## Sn2GeS2Se3Te, free-standing 2D crystal
DFT (PBE) results
remark: doubtful
work function: 5.3 eV

## Hf3As2S3 [P-62m]
DFT (PBE) results
lattice constant a: 7.188 Å
lattice constant c: 3.693 Å
density: 7.853 g/cm³
mean distance to the nearest neighbour: 2.593 Å
shortest distance between two atoms: 2.498 Å

## Hg3O2Cl2 (001) [P21/c, monoclinic], 16.0 Å film
DFT (PBE) results
remark: doubtful: the cells may differ in a second way, such as a distortion that only some of them made, so their differences needn't come from the stated change
mean distance to the nearest neighbour: 2.156 Å
distance between the film's outermost nuclei: 21.45 Å
shortest distance between two atoms: 2.000 Å

## Ca3Ag3AsP2 [P-62c, hexagonal]
DFT-LDA results
remark: doubtful: it includes the strain energy of another functional's geometry
energy of mixing from CaAgP and CaAgAs in the P-62m structure: 2.962 meV/atom

## ordered Sn0.25Si0.75C (11-20) [P3m1, trigonal], 6.4 Å film
DFT (PBEsol) results
ionization potential: 5.3 eV

## χ-WCo3, Zr replacing W (Zr_W), 1 in 6
DFT (PBE) results
net spin moment of the cell: 6.497 μB
largest spin moment on one atom: 0.480 μB

## fcc Ti (001), 8.1 Å film
PET-MAD-S 1.6 (machine-learned potential) results
surface energy: 1.7 J/m2
observed: Ti (phase not stated): mean surface energy = 1.69 J/m² (at melting point)

## Ti3CN2 [Immm], (001) surface, 18.0 Å film
DFT (PBEsol) results
surface energy: 3.0 J/m2